Computed values

| Formula | Space group | Functional | Remark | Formation energy [eV/atom] |
|---|---|---|---|---|
| AlB6N4P3 | R3m, rhombohedral | AM05 | doubtful: it includes the strain energy of another functional's geometry | -0.6 |